Within PBEsol, the (100) face of BaIn<sub>4</sub> in #139 (7.4 Å film) is found to have a surface formation energy of 0.6 J/m².

The (110) face of B1 TaC (7.9 Å film) was studied in vdW-DF-cx (remark: doubtful: it includes the strain energy of another functional's geometry), where its surface formation energy equals 3.9 J/m². As measured, TaC (phase not stated) has a mean surface energy of 1.29 J/m² (1373 K).

The (10-10) surface of PdNi in R-3m (5.4 Å film) was studied in PBEsol, where its surface formation energy equals 2.1 J/m².

Within MACE-MPA-0 (machine-learned potential), the (100) face of marcasite-type FeSe<sub>2</sub> in #58 (16.5 Å film) is found to have a surface formation energy of 1.2 J/m².

The (11-20) face of MgSnN<sub>2</sub> in #187 (7.5 Å film) was studied in SevenNet-0 (machine-learned potential), where its surface formation energy equals 1.1 J/m².

The (010) face of Ba<sub>2</sub>BiTaO<sub>6</sub> in #12 (6.0 Å film) was studied in AM05 (remark: doubtful: it includes the strain energy of another functional's geometry), where its surface formation energy equals 0.6 J/m².

The (11-20) surface of NiCu2Al in R-3m (5.2 Å film) was studied in MACE-MPA-0 (machine-learned potential), where its surface formation energy equals 1.4 J/m².

The (001) face of Mo<sub>2</sub>Re in #69 (19.9 Å film) was studied in LDA (remark: doubtful: it includes the strain energy of another functional's geometry), where its surface formation energy equals 3.4 J/m².

The (001) face of monoclinic ZrO<sub>2</sub> in #14 (7.8 Å film) was studied in PET-OMat-S (machine-learned potential), where its surface formation energy equals 1.2 J/m². Measurements on ZrO2 (monoclinic, P21/c) find a mean surface energy of 2.9 J/m² (surface enthalpy, hydrated surface, averaged over facets, calorimetry on nanoparticles).

Within MACE-MPA-0 (machine-learned potential), the (010) face of WMoGe<sub>2</sub>Si<sub>2</sub> in #38 (7.0 Å film) is found to have a surface formation energy of 1.6 J/m².

The (100) face of Ga<sub>2</sub>NP in #31 (5.2 Å film) was studied in PBE+D4 (remark: doubtful: it includes the strain energy of another functional's geometry), where its surface formation energy equals 1.1 J/m².

Within PET-OMat-S (machine-learned potential), the (10-10) face of VNbC<sub>2</sub> in #166 (5.3 Å film) is found to have a surface formation energy of 2.9 J/m².

Within PET-OMat-S (machine-learned potential), the (010) face of PtNiSi<sub>2</sub> in #31 (10.8 Å film) is found to have a surface formation energy of 1.6 J/m².

Within LDA, the (010) surface of InGaAlBSb4 in Cm (4.3 Å film) (remark: doubtful: it includes the strain energy of another functional's geometry) is found to have a surface formation energy of 0.4 J/m².

The (10-10) face of WMo<sub>2</sub> in #164 (11.5 Å film) was studied in r2SCAN (remark: doubtful: it includes the strain energy of another functional's geometry), where its surface formation energy equals 3.2 J/m².

The (10-10) face of AuFeTe<sub>2</sub> in #164 (3.6 Å film) was studied in PBEsol (remark: doubtful), where its surface formation energy equals 0.7 J/m².

Within PBEsol, the (100) face of Ru<sub>2</sub>CuAl<sub>6</sub> in #12 (8.4 Å film) is found to have a surface formation energy of 1.7 J/m².

Within PBE, the (100) face of LiLaVO<sub>4</sub> in #129 (7.6 Å film) is found to have a surface formation energy of 0.7 J/m².

The (001) face of PdTe<sub>2</sub> in #205 (10.0 Å film) was studied in PBE, where its surface formation energy equals 0.3 J/m².

The (100) surface of MoNi3 in Pmmn (6.2 Å film) was studied in EAM (force field), where its surface formation energy equals 1.6 J/m².

Within PBEsol, the (010) face of InGaS<sub>2</sub>Te in #44 (11.2 Å film) (remark: doubtful: the cell's symmetry or starting geometry may have kept it from a lower structure) is found to have a surface formation energy of 0.6 J/m².

The (101) face of ThCr2Si2-type LaCo<sub>2</sub>P<sub>2</sub> (7.1 Å film) was studied in MACE-MPA-0 (machine-learned potential), where its surface formation energy equals 1.3 J/m².

Within PET-OMat-S (machine-learned potential), the (010) surface of TiSi in Cmmm (12.3 Å film) is found to have a surface formation energy of 1.0 J/m².

The (001) face of rock-salt NaBr in #225 (11.9 Å film) was studied in PET-OMAD-S+D3(BJ) (machine-learned potential), where its surface formation energy equals 0.3 J/m². Experimentally, it has a surface energy of 0.178 J/m² ((001) face, extrapolated to 0 K, cleavage or contact angle).

The (100) surface of BiSi2NbO8 in I-4m2 (3.4 Å film) was studied in MACE-MPA-0 (machine-learned potential), where its surface formation energy equals 0.6 J/m².

The (10-10) face of Hg<sub>3</sub>Zn<sub>2</sub>CdS<sub>3</sub>Se<sub>3</sub> in #157 (12.4 Å film) was studied in PBEsol, where its surface formation energy equals 0.3 J/m².

Within MS2, the (11-20) face of CuPt-ordered GaAlAs<sub>2</sub> in #160 (16.1 Å film) (remark: doubtful: it includes the strain energy of another functional's geometry) is found to have a surface formation energy of 0.8 J/m².

The (010) face of LiAg<sub>3</sub>Br<sub>4</sub> in #12 (6.1 Å film) was studied in PBE, where its surface formation energy equals 0.2 J/m².

Within r2SCAN, the (11-20) face of BAlSb<sub>2</sub> in #160 (8.1 Å film) is found to have a surface formation energy of 0.5 J/m².

The (001) face of B-Ta<sub>2</sub>O<sub>5</sub> (5.4 Å film) was studied in optB86b-vdW (remark: doubtful: it includes the strain energy of another functional's geometry), where its surface formation energy equals 1.8 J/m².

The (11-20) surface of TaW2C3 in P-6m2 (5.9 Å film) was studied in r2SCAN (remark: doubtful: it includes the strain energy of another functional's geometry), where its surface formation energy equals 3.6 J/m².

Within PBE, the (010) face of Li<sub>2</sub>GaAlO<sub>4</sub> in #12 (7.1 Å film) (remark: doubtful: it includes the strain energy of another functional's geometry) is found to have a surface formation energy of 1.7 J/m².